Calculated properties

compound & symmetry & theory & calculated energy band gap [eV] & expt. \\
\hline
AuAgS & No. 11 & r²SCAN+rVV10 & 0.42 & - \\
scheelite-type hafnium silicate & No. 88 & hybrid DFT (HSE06) & 6.73 & HfSiO4 (amorphous): band gap = 6.0 eV \\
Cd2PI & No. 115 & r²SCAN+rVV10 & 1.33 & - \\
LuNa3Sb2F12 & No. 143 & G0W0 with spin-orbit coupling & 7.64 & - \\
Al4Ga5Rb3 & No. 119 & hybrid DFT (HSE06) & 0.38 & - \\
scheelite strontium tungstate & - & DD-r²SCANH with spin-orbit coupling & 7.55 & - \\
CdNaP & No. 62 & optB86b-vdW & 0.16 & - \\
Ba2BH4As & No. 160 & hybrid DFT (HSE06) & 1.63 & - \\
boron monosulfide & No. 58 & hybrid DFT (HSE06) & 2.60 & BS (rhombohedral (r-BS), R-3m): optical gap = 3.1 eV (powder, absorption onset at 400 nm, p-type, UV-vis absorption) \\
Hg2Mo2O7 & P-1 & hybrid DFT (HSE06) & 3.22 & - \\
LiC2O2 & No. 12 & hybrid DFT (HSE06) & 3.70 & - \\
CuKO & No. 63 & hybrid DFT (HSE06) & 2.56 & - \\